BiLaTe<sub>2</sub>Y<sub>2</sub> (space group C2/m) was studied in r²SCAN, where its lattice constant a equals 7.772 Å, its lattice constant b equals 13.45 Å, its lattice constant c equals 4.455 Å, its density equals 6.796 g/cm³, its mean distance to the nearest neighbour equals 3.125 Å and its mean distance from Y to its 6 nearest neighbours equals 3.140 Å. Within EAM (force field), the (100) surface of ZrTiPd (space group P4/nmm) (7.9 Å film) is found to have a surface energy of 1.63 J/m². Within vdW-DF-cx, YIr3 (space group C2/m) is found to have a density of states within about 0.4 eV of the Fermi level of 0.901 states/eV per atom. Within r2SCAN+rVV10, GaIn<sub>2</sub>P<sub>2</sub>Sb (100) (space group I-4m2) (6.3 Å thin film) is found to have a surface energy of 0.74 J/m². Te on the Sn site in ilmenite CdO<sub>3</sub>Sn (space group R-3) (site fraction 1/8) was studied in r²SCAN, where its lattice constant a equals 5.517 Å, its lattice constant c equals 14.98 Å, its mean distance from the doped site to its 6 nearest neighbours equals 2.160 Å and its change in volume per atom equals 1.227 %. The (110) surface of CoNi2Sn4 (space group C2/m) (11.3 Å film) was studied in WC, where its density of states within about 0.2 eV of the Fermi level equals 0.682 states/eV per atom. Within r²SCAN, Ge on the Al site (site 3 of 5) in Al<sub>12</sub>Ga<sub>3</sub>Zn (space group P4/mmm) (site fraction 1/24) is found to have a lattice constant a of 3.952 Å, a lattice constant c of 16.54 Å, a mean distance from the doped site to its 12 nearest neighbours of 2.869 Å and a change in volume per atom of 0.583 %. Within HSE06, Co<sub>2</sub>Fe<sub>7</sub> (space group P-3m1) is found to have a magnetic moment of 2.54 μB per atom.